Calculated properties

## SnCoSb (Pmn2_1)
DFT (r2SCAN) results
ρλ along the worst axis: 26.7 ×10⁻¹⁶ Ω m²

## Sn3Ir4Sr2Ge (P-4m2)
DFT (r2SCAN) results
ρλ along the worst axis: 66.8 ×10⁻¹⁶ Ω m²

## LaCu2 (I41/amd)
DFT (r2SCAN) results
ρλ along the worst axis: 16.1 ×10⁻¹⁶ Ω m²

## SnSc4SbN (Cmcm)
DFT (r2SCAN) results
ρλ along the worst axis: 39.1 ×10⁻¹⁶ Ω m²
transport spin polarisation: 31 %

## Zn3Ta2Ti4C3 (C2/c)
DFT (r2SCAN) results
ρλ along the worst axis: 40.5 ×10⁻¹⁶ Ω m²

## ZnCu2Ba (R3m)
DFT (r2SCAN) results
ρλ along the worst axis: 22.7 ×10⁻¹⁶ Ω m²

## Sn3Zn2La2 (Cmcm)
DFT (r2SCAN) results
ρλ along the worst axis: 60.8 ×10⁻¹⁶ Ω m²

## Zr2O (P4_2/mnm)
DFT (r2SCAN) results
ρλ along the worst axis: 15.1 ×10⁻¹⁶ Ω m²

## Ir5Mg2B2P (P4/mbm)
DFT (r2SCAN) results
ρλ along the worst axis: 25.8 ×10⁻¹⁶ Ω m²

## PbHgNa2 (Cmcm)
DFT (r2SCAN) results
ρλ along the worst axis: 176 ×10⁻¹⁶ Ω m²

## Rh5Sn2Ge (Pbam)
DFT (r2SCAN) results
ρλ along the worst axis: 24.9 ×10⁻¹⁶ Ω m²

## Sn2Mg2Sc (Cmcm)
DFT (r2SCAN) results
ρλ along the worst axis: 27.7 ×10⁻¹⁶ Ω m²

## AlIn3Te4 (Pmn2_1)
r2SCAN+rVV10 results
ρλ along the worst axis: 73.2 ×10⁻¹⁶ Ω m²

## BaLiGe2 (Pnma)
DFT (r2SCAN) results
ρλ along the worst axis: 354 ×10⁻¹⁶ Ω m²

## SnCa2P (Cmcm)
r2SCAN+rVV10 results
ρλ along the worst axis: 477 ×10⁻¹⁶ Ω m²

## Al2Fe2V3 (R-3m)
DFT (r2SCAN) results
ρλ along the worst axis: 120 ×10⁻¹⁶ Ω m²

## TaZn (P4/mmm)
DFT (r2SCAN) results
ρλ along the worst axis: 17.0 ×10⁻¹⁶ Ω m²

## CoThGe (Cmcm)
DFT (r2SCAN) results
ρλ along the worst axis: 23.9 ×10⁻¹⁶ Ω m²
transport spin polarisation: -23 %

## Pt2Mg4GeSi (P-6m2)
DFT (r2SCAN) results
ρλ along the worst axis: 72.3 ×10⁻¹⁶ Ω m²

## CoFe3Y2Si4 (P-4m2)
DFT (r2SCAN) results
ρλ along the worst axis: 20.2 ×10⁻¹⁶ Ω m²
transport spin polarisation: 1 %

## Ru2CoLa8 (C2/m)
DFT (r2SCAN) results
ρλ along the worst axis: 43.6 ×10⁻¹⁶ Ω m²

## GaCaN (P4/nmm)
DFT (r2SCAN) results
ρλ along the worst axis: 96.8 ×10⁻¹⁶ Ω m²

## In4CuLa (Cmcm)
DFT (r2SCAN) results
ρλ along the worst axis: 27.1 ×10⁻¹⁶ Ω m²

## Zn2AuBa2 (C2/m)
DFT (r2SCAN) results
ρλ along the worst axis: 34.5 ×10⁻¹⁶ Ω m²

## GeMoTe6 (C2/m)
r2SCAN+rVV10 results
ρλ along the worst axis: 110 ×10⁻¹⁶ Ω m²
transport spin polarisation: -8 %

## Zn2Sc3 (P4/mmm)
DFT (r2SCAN) results
ρλ along the worst axis: 31.9 ×10⁻¹⁶ Ω m²
transport spin polarisation: 3 %

## Al9Ni2La (I4_1/amd)
DFT (r2SCAN) results
ρλ along the worst axis: 22.2 ×10⁻¹⁶ Ω m²

## NiLuH4 (Cmcm)
DFT (r2SCAN) results
ρλ along the worst axis: 28.8 ×10⁻¹⁶ Ω m²

## Co12Ta2P7 (P-6)
DFT (r2SCAN) results
ρλ along the worst axis: 69.7 ×10⁻¹⁶ Ω m²
transport spin polarisation: 77 %

## SnPd4Sr2Sb3 (P-4m2)
DFT (r2SCAN) results
ρλ along the worst axis: 23.7 ×10⁻¹⁶ Ω m²

## Co2Pd (P-3m1)
DFT (r2SCAN) results
ρλ along the worst axis: 12.1 ×10⁻¹⁶ Ω m²
transport spin polarisation: 39 %

## Al3PtV12 (Pmmm)
DFT (r2SCAN) results
ρλ along the worst axis: 22.1 ×10⁻¹⁶ Ω m²